Computed values

Crystal, Symmetry, Case, Functional, Work function Φ [eV]
La3Pd4, #148, (14-50) slab, DFT-PBEsol, 3.13